the Hf-Rh-Al compound Hf2RhAl3 in R-3m was studied in DFT (r2SCAN), where its atomic volume equals 16.6 Å³ per atom.